Computed values

| crystal | symmetry | system | theory | remark | result |
|---|---|---|---|---|---|
| InMe3 adsorbed on amorphous SiO2 with 4.1 Si-CH3 per nm² | - | molecularly adsorbed at 0.69 per nm² | r2SCAN+rVV10 | one small patch, and a learned potential made the glass; at best metastable, as a reacted form is lower in r2SCAN+rVV10 | shortest bond from adsorbate In to surface O 2.56 Å; largest In-C bond length change upon adsorption 0.017 Å |
| V_O near the interface of HfO₂/SiO₂ on Si₀.₇₅Ge₀.₂₅(001) pseudomorphically strained to Si | - | 0.3 Å into the Si0.75Ge0.25 from interface 1, the upper (001) face of Si0.75Ge0.25 against SiO2, total charge 0, reaction: Si-Si + HF → Si-F + H-Si | RPBE + transition-state theory with a kT/h prefactor | one path at one site in one model; not checked against measurements | log10 of the ZPE-corrected forward rate constant in s⁻¹ at 125 °C 1.5; log10 of the ZPE-corrected forward rate constant in s⁻¹ at 400 °C 6.4; log10 kr (s⁻¹, ZPE-corrected, T = 125 °C) -6.2; log10 kr (s⁻¹, ZPE-corrected, T = 400 °C) 1.9 |
| Fe on Ga's site with added H near the interface of amorphous Al2O3 on amorphous InGaZnO4 | - | 2.3 Å into the amorphous InGaZnO4 from interface 1 | r2SCAN | one site in one model; not checked against measurements | E_reaction (passivation, H₂ reservoir) at EF = E_midgap of amorphous InGaZnO₄, negative for exothermic -1.88 eV |
| amorphous Al2O3 with 7.2 OH per nm² | - | pentakis(dimethylamido)tantalum adsorbed, 1.11 nm² cell | optB88-vdW//r2SCAN+rVV10 | not checked against measurements; crowded by its periodic images; includes a rearrangement of the surface; one patch of a glass that a learned potential made; the slab has a lower form | adsorption energy of the intact molecule, negative when bound -1.79 eV |
| Bi₉I₂ | #11 | after r2SCAN structural relaxation, unit cell with b < a < c | LAK | without dispersion, so weakly bound layers or chains may lie too far apart | ρ·λ (constant-MFP model, with ρ taken as 3/Tr σ) 64.6 ×10⁻¹⁶ Ω m² |
| tetragonal (P42/nmc) ZrO2 with La on 3.12% of the cation sites, Gd on 3.12% of the cation sites and compensating vacancies on 1.56% of the O sites | - | stress-free, one quasi-random Zr30LaGdO63 cell | r2SCAN+rVV10 | this method missed its lab check | mean static relative permittivity at constant strain 46.8; smallest principal component of the clamped static dielectric tensor 21.1; intermediate principal component of the static permittivity tensor (clamped) 53.0; highest principal component of the static clamped-strain permittivity 66.2 |
| N dangling bond bonded to three Ga in the Si₃N₄/GaN(11̄00) interfacial region | - | 1.0 Å into the GaN from interface 2, total charge 0, reaction: N• + H2 → N-H + H | r2SCAN | one path at one site in one model; the start was held apart, and is no minimum; a doubtful saddle; no saddle lies above both ends; more than one step, with one saddle converged; not checked against measurements | Ea (forward) 0.00 eV |
| acetylacetonate dissociation into CH₃C(O)CHC(CH₂)O and H on the Al/Co-terminated (110) surface of CoAl | - | acac: acetylacetonate | rev-vdW-DF2 | - | dTS(C-H), breaking bond 1.50 Å; magnitude of the TS imaginary frequency with the slab atoms held fixed 813 cm-1; net QTAIM charge on the adsorbate in the transition state -1.98 e; ZPVE correction to the forward barrier height -0.12 eV |
| amorphous multicomponent oxide with In, Ga and Zn cations in a mole ratio of 2:2:1 | - | Ga atom (bonded to 6 O; 3.76 Å from the defect) at interstitial H (charge -1; as H on metal; nearest metals Zn at 1.9 Å, In at 1.9 Å, In at 2.1 Å, In at 3.2 Å and In at 3.3 Å) | r2SCAN | such values missed their lab check; a learned potential made the glass; usually not the lowest form at this charge | ⁷¹Ga C_Q 9.0 MHz; quadrupole asymmetry parameter η 0.60 |
| indium zinc oxide (amorphous, 1 In per 1 Zn) | - | O atom (bonded to 2 In and 2 Zn; 3.83 Å from the defect) at interstitial H (charge -1; as H on metal; nearest metals Zn at 1.7 Å, In at 1.8 Å, In at 3.1 Å, Zn at 3.1 Å and In at 3.3 Å) | HSE06 on r2SCAN geometries | such values missed their lab check; a learned potential made the glass; usually not the lowest form at this charge; includes a lasting rearrangement of the glass | C_Q (e²qQ/h) of ¹⁷O 2.73 MHz |
| Br⁺ fragment ion production via e⁻ + AlH₂Br → AlH₂ + Br⁺ + 2e⁻ in the gas phase | - | - | B2GP-PLYP-D3(BJ)//ωB97X-D3(BJ) | not checked against measurements | thermochemical onset at 0 K 16.07 eV |
| Cl on O's site in a stack of orthorhombic Hf0.5Zr0.5O2 between TiN(111) electrodes | - | 1.6 Å from the electrode's outer plane at interface 1, at a site bonded to 3 Ti + 1 Zr, 6.3×10¹³ per cm² | r2SCAN | one site in one model; the defect moves or rebonds away from this site | number of electrons donated to the metal gate by the defect, Bader partitioning 0.44; shortest interatomic distance from the Cl atom to a bonded neighbor, Ti 2.46 Å; charge state of the Cl atom by Bader charge partitioning -0.94 e |
| reaction Zn(Me-amd)(C2H5)* → Zn(C2H5)* + Me-amd* on Cu(111) | - | Me-amd: N,N'-dimethylacetamidinate | harmonic transition-state theory on optB88-vdW//rev-vdW-DF2 | the same calculation in rev-vdW-DF2 missed its lab check on barriers; no saddle, as the path falls straight to the products; a reactant or product has no intact minimum | lg(k_rev/s⁻¹) at 300 °C, site-normalised, unit coverages 11.7 |
| gaseous SiClBr | - | name: bromochlorosilylene | ωB97M-V//ωB97X-D3(BJ) | - | ground-state 2S + 1 value 1 |
| gaseous Rh(CO)3 | - | name: tricarbonylrhodium | binary-encounter-Bethe (BEB) theory on Hartree-Fock orbitals with an ωB97M-V threshold | not checked against measurements; Hartree-Fock's electronic state may differ from DFT's | peak total electron-impact ionisation cross-section 12.8 Å²; peak position of the electron-impact ionization cross section 92 eV |
| monoclinic ZrO₂, space group P21/c, with Ti substituted on 6.25% of the cation sublattice | - | in-plane lattice fixed to the polar phase's (111) plane at +3% biaxial strain, most stable orientation of this phase, one Zr₃₀Ti₂O₆₄ special quasirandom structure | r2SCAN+rVV10 | not checked against measurements | mean static relative permittivity at constant strain 23.1; ε⊥ at constant strain (long axis ≈55°, twofold axis ≈55° to the film normal, normal within the obtuse monoclinic angle) 23.4; orientationally averaged ε∞ 5.13; smallest principal component of the clamped static dielectric tensor 18.2; intermediate principal component of the static permittivity tensor (clamped) 24.4; highest principal component of the static clamped-strain permittivity 26.8 |
| reactant complex of the gas-phase reaction Hf(CH3)2Cp2 + Si(OH)(OSiH3)3 → Hf(OSi(OSiH3)3)(CH3)2Cp + CpH | - | singlet; second reactant: a molecular model of a lone silanol; surface modeled: silica | PBE0-D3(BJ)//ωB97X-D3(BJ) | not checked against measurements | enthalpy minus the summed enthalpies of the isolated reactants, all at 298 K -32.9 kJ/mol |
| water-induced Y–O bond scission in aqueous Y(OH)F(H₂O)-OY(OH)₂(H₂O) (a molecular model of Y₂O₃) | - | hydrolyzed in pure water, 3 more waters included explicitly | LC-ωPBE-D3(BJ)/SMD//B3LYP-D4 | this method missed its lab check; includes the metal's uptake of water; the metal may hold too few waters; forms with a further bridge, which can be much lower, were left out | free energy of the pre-reaction complex with respect to the isolated reactants at 25 °C -69.1 kJ/mol; relative Gibbs free energy of the Y–O cleavage TS at 25 °C (separated reactants = 0) -27.0 kJ/mol; G(product complex) − G(separated reactants) at 25 °C -43.9 kJ/mol |
| a 2-atom Mo cluster on Si(111), with one H on each top Si atom | - | lowest form found, including any reaction with the surface | PBEsol | the same calculation in r2SCAN+rVV10 missed its lab check; it reacts with the surface, and a lower structure may well be missing | Eb/n relative to isolated adatoms (positive = attractive) 0.01 eV; formation energy per atom with respect to bulk metal 2.71 eV; binding energy per atom relative to free atoms (positive = bound) 4.41 eV |
| Cu atom dissolved interstitially in amorphous HfSiO₄ | - | charge q = +2, EF − E_VBM = Eg/2, mean of the per-cell minimum-energy sites | DD-PBE0 on r2SCAN geometries | not checked against measurements; a learned potential made the glass | solution energy relative to a free Cu atom -2.31 eV |
| non-crystalline Si₃N₄ functionalized with NH₂ at 4.3 groups/nm² and NH at 4.3 groups/nm² | - | N atom (bonded to 3 H, and to Si of the surface; donating an H bond to N) of intact adsorbed NH3, adsorbed at an areal density of 0.86/nm² | r2SCAN ΔSCF on r2SCAN+rVV10 geometries | its lab check passed, but had no case like this; one small patch, and a learned potential made the glass; the surface is metastable, as it has a lower form | N 1s core ionization energy (relative to the vacuum level of the surface with no adsorbate, calibrated using one experimental peak) 404.62 eV; N 1s core-level shift with respect to the substrate line 3.60 eV; initial-state contribution to the N 1s core-level shift relative to the substrate peak 2.41 eV; N 1s XPS shift due to final-state effects, measured from the substrate's own peak 1.19 eV |
| gas-phase oxidative addition of N₂H₄ to Ru(CO)₃ to form Ru(NH₂)₂(CO)₃ | - | - | transition-state theory with Eckart tunneling on r2SCAN-D4//ωB97X-D3(BJ) | the same calculation in ωB97M-V missed its lab check on rates; spin-contaminated; a lower saddle may exist; may be far slower at low pressure | log10 of the high-pressure-limit rate constant (cm³ molecule⁻¹ s⁻¹) at 100 °C -9.4; log10 of the high-pressure-limit rate constant (cm³ molecule⁻¹ s⁻¹) at 200 °C -9.8; log10 of the high-pressure-limit rate constant (cm³ molecule⁻¹ s⁻¹) at 300 °C -10.5; log10 of the high-pressure-limit rate constant (cm³ molecule⁻¹ s⁻¹) at 400 °C -11.1 |
| chlorine-on-oxygen substitutional defect in InGaZnO₄ (amorphous, 270 K/ps cooling) | - | O site, original bond lengths Ga–O 1.87 Å, Zn–O 2.03 and 2.05 Å, In–O 2.26 Å | HISS | a learned potential made the glass; not checked against measurements; one site in one model; includes a lasting rearrangement of the glass | charge-state transition level (+1/−1) under the CBM -0.03 eV |
| the gas-phase dissociative ionization e⁻ + SiH2(C2H4) → SiH2 + C2H4⁺ + 2 e⁻ | - | - | ωB97M-V//ωB97X-D3(BJ) | not checked against measurements | thermochemical onset at 0 K 12.12 eV |
| Σ13 (510)[001] symmetric tilt grain boundary in θ-CuAl2 | - | - | PBEsol | not checked against measurements; a lower structure may exist; sensitive to the k-points | GB energy 0.491 J m⁻² |
| the gas-phase ion-pair formation e⁻ + MoF3Cl → MoF2Cl⁺ + F⁻ + e⁻ | - | - | ωB97M-V//ωB97X-D3(BJ) | not checked against measurements | thermochemical onset at 0 K 10.48 eV |
| subsurface interstitial C under the Ru/Si-terminated CsCl-type RuSi(110) surface | - | C coverage of 1.4 atoms/nm², most favorable site at most 2.15 Å beneath the surface | rev-vdW-DF2 | this method missed its lab check on pure metals | absorption energy E_abs (C from gaseous CH₄ minus 2 H₂, negative values exothermic) 3.11 eV; relative energy (on-surface carbon taken as zero) 0.84 eV |
| AlMe2Cl adsorbed on bare anatase TiO2(001) | - | molecularly adsorbed at 0.78 per nm² | ωB97M-V//r2SCAN+rVV10 | not checked against measurements; the real surface's reconstruction is left out; at best metastable, as a reacted form is lower in r2SCAN+rVV10 | E_ads (vs. ½ [AlMe2Cl]2) -2.42 eV |
| the aqueous equilibrium [Mo(H2O)6]³⁺ + H2PO4⁻ ⇌ [Mo(H2PO4)(H2O)5]²⁺ + H2O | - | ligand, in any protonation state: phosphate | LC-ωPBE-D3(BJ)/SMD//B3LYP-D4 with no outer waters | the same calculation in ωB97M-V/SMD missed its lab check; the method's mean absolute error on like measurements is 8.8 log units | log stability constant (log₁₀ K) at 25 °C 10.5 |
| P42/nmc ZrO₂ containing 12.5 cation% Al, 6.25 cation% Ge and compensating vacancies on 3.12% of O sites | - | fully relaxed, single Zr₂₆Al₄Ge₂O₆₂ SQS | r2SCAN+rVV10 | the tetragonal cell is distorted, and is tetragonal only on average | average Born effective charge of Al 3.22 e; average Born effective charge of Zr 5.24 e; average Born effective charge of Ge 4.10 e; average Born effective charge of O -2.54 e |
| bare TiN(100) slab | - | reaction AlMe2(OiPr) → AlMe2* + OiPr* (AlMe2(OiPr) = isopropoxodimethylaluminium), supercell area of 1.16 nm² | rev-vdW-DF2//r2SCAN+rVV10 | not checked against measurements; a structure isn't fully relaxed | reaction energy to the adsorbed products, relative to the separated reactants -1.01 eV |
| bare molybdenum(110) | - | Mo(CO)6 adsorbed on a full inhibitor layer of ethanol (bound by EtOH → C2H5O* + ½ H2; 5.9 per nm²), supercell area of 1.54 nm² | r2SCAN+rVV10 | not checked against measurements | adsorption energy of the intact molecule, negative when bound -0.39 eV |